Calculated properties

Compound  Symmetry  Method  Plasma frequency [eV]  vF,rms [×10⁵ m/s]  Bulk resistivity × electron mean free path [×10⁻¹⁶ Ω m²]  ħω_p,min [eV]  Largest principal plasma frequency [eV]  ρ0λ along the best axis [×10⁻¹⁶ Ω m²]
Ni2RuS4  Imma  r2SCAN  2.48  2.64  22.7  2.22  2.68  18.1
La₃Sn₄  Cmcm  r2SCAN  2.29  3.98  39.5  1.79  2.56  32.3
La₂Pd₃AuGa₄  P4̄m2  r2SCAN  4.48  4.95  12.6  3.26  4.98  9.98
Sc₂PtSe  Cmcm  r2SCAN  3.49  3.70  17.2  1.51  4.28  12.3
Ta2NiAl  P4mm  r2SCAN  4.47  4.55  11.9  3.71  4.80  10.3
Pd₁₂Ag₅Au  C2/m  r2SCAN  4.95  4.08  10.3  4.56  5.34  8.23
YRhAl  Pnma  r2SCAN  2.85  3.60  23.2  1.89  3.69  13.7
UBN  Cmcm  r2SCAN  1.32  1.64  51.8  0.69  1.60  39.5
Cu₄AgAu₇  P1̄  r2SCAN  7.30  10.8  10.3  6.65  7.81  9.14
In₅I₆  C2/m  r2SCAN+rVV10  2.01  4.19  53.3  1.29  2.47  37.5
TaNb₂  Cmmm  r2SCAN  7.60  5.43  4.94  7.13  8.37  4.07
Ca3AgSn3  C2/m  r2SCAN  2.50  5.25  43.5  1.37  3.42  25.2
Pt₅Ge₂  C2/c  r2SCAN  3.30  3.82  18.9  2.81  3.90  14.0
Fe₃RhPd₂  Cmmm  r2SCAN  5.72  4.77  9.39  5.41  5.97  8.65
Mg₄AuIn₃  P4/mmm  r2SCAN  8.31  12.5  9.52  7.55  8.66  8.99
TaNb₂Ir₃  P4/mmm  r2SCAN  7.30  6.70  6.55  6.76  7.55  5.89
TiNb₄Ir₅  P4/mmm  r2SCAN  6.28  5.79  7.87  5.26  6.73  6.86
LaPd₂AsP  P4/nmm  r2SCAN  3.95  5.89  19.4  2.86  4.40  15.2
HfZr₂Ni₂  P4/mbm  r2SCAN  2.68  2.11  15.7  2.15  3.51  9.11
Y2Pd3GaAl4  P-4m2  r2SCAN  4.88  5.38  12.1  3.16  5.55  9.32
Mg₂TiRh₅B₂  P4/mbm  r2SCAN  3.53  5.32  22.5  2.92  4.50  14.6
La3Pt2P4  C2/m  r2SCAN  2.81  3.91  26.3  2.40  3.09  22.7
Y₆Ru₂Bi  Immm  r2SCAN  1.65  2.02  40.9  1.55  1.71  34.7
CaZnSi  Pnma  r2SCAN  1.82  4.45  70.6  1.56  2.09  56.8
Sc₂Pt₃Si₅  Cmc2₁  r2SCAN  1.66  3.19  62.2  1.12  1.88  47.9
Hf₄PdZn  Cmmm  r2SCAN  2.92  3.94  25.5  2.86  2.98  24.0
Y₄PtS₃  Cmmm  r2SCAN  2.95  4.11  24.6  2.65  3.32  20.5
YAu₄Al₈Si  I4/mmm  r2SCAN  4.34  7.55  21.1  3.55  4.68  18.4
Mg₄Zr₃  I4/mmm  r2SCAN  3.65  4.37  17.7  1.85  4.27  13.1
La₄Ru₂Ag  Cc  r2SCAN  1.66  2.24  42.4  1.39  1.94  33.8
Mg3Pd7  C2/m  r2SCAN  4.34  4.14  13.8  3.43  4.90  11.1
Ti₄FeCo  P4/mmm  r2SCAN  3.87  3.00  10.8  3.31  4.12  9.55